Calculations on Mg2TiIn3S8 in R-3m with r2SCAN meta-GGA yield a lattice constant a of 7.610 Å and a lattice constant c of 18.37 Å.
With r2SCAN meta-GGA, we obtain for the (100) surface of BaPt2Al2 in I4/mmm (8.5 Å film) a surface energy of 1.06 J/m2.